Simulation summary

AuCl₂Fr₃ in #71 by r2SCAN+rVV10 shifted to the HSE06 gap → refractive index at 589 nm (along a) 1.90, refractive index at 589 nm (along b) 1.95, refractive index at 589 nm (along c) 1.90
ZrHTeI in R3m by r2SCAN+rVV10 shifted to the HSE06 gap → refractive index at 589 nm (across c) 3.71, refractive index at 589 nm (along c) 3.28
Ac₂Br₈Pb in #12 by r2SCAN shifted to the HSE06 gap with spin–orbit coupling → refractive index at 589 nm (at 42° from c) 2.01, refractive index at 589 nm (at 40° from a) 2.15, refractive index at 589 nm (along b) 2.17
InO₈V₃ in #1 by r2SCAN+U shifted to the HSE06 gap → refractive index at 589 nm (at 35° from a) 2.34, refractive index at 589 nm (at 42° from c) 2.46, refractive index at 589 nm (at 28° from b) 2.68
CCuNa₅O₅ in #25 by r2SCAN shifted to the HSE06 gap → refractive index at 589 nm (along a) 1.59, refractive index at 589 nm (along b) 1.69, refractive index at 589 nm (along c) 1.67
Cs₂HgSe₂ in #55 by r2SCAN+rVV10 shifted to the HSE06 gap → refractive index at 589 nm (along a) 2.51, refractive index at 589 nm (along b) 2.08, refractive index at 589 nm (along c) 1.94
PtC₂N₂H₈Cl₂ in #2 by r2SCAN+rVV10 shifted to the HSE06 gap → refractive index at 589 nm (at 53° from b) 1.87, refractive index at 589 nm (at 47° from c) 1.89, refractive index at 589 nm (at 39° from a) 1.92
AlMgRbSb₂ in #12 by r2SCAN+rVV10 shifted to the HSE06 gap → refractive index at 589 nm (at 54° from c) 3.33, refractive index at 589 nm (along b) 3.50, refractive index at 589 nm (at 23° from a) 3.66
I₄PdRb₂ in #123 by r2SCAN+rVV10 shifted to the HSE06 gap → refractive index at 589 nm (across c) 2.24, refractive index at 589 nm (along c) 1.76
H₂ILa in #164 by r2SCAN+rVV10 shifted to the HSE06 gap → refractive index at 589 nm (across c) 2.43, refractive index at 589 nm (along c) 2.39
AcCs₃O₃ in #74 by r2SCAN+rVV10 shifted to the HSE06 gap → refractive index at 589 nm (along a) 1.96, refractive index at 589 nm (along b) 1.93, refractive index at 589 nm (along c) 1.95
CdCl₆Cs₂Li₂ in #12 by r2SCAN+rVV10 shifted to the HSE06 gap → refractive index at 589 nm (at 15° from a) 1.68, refractive index at 589 nm (along b) 1.68, refractive index at 589 nm (at 43° from c) 1.69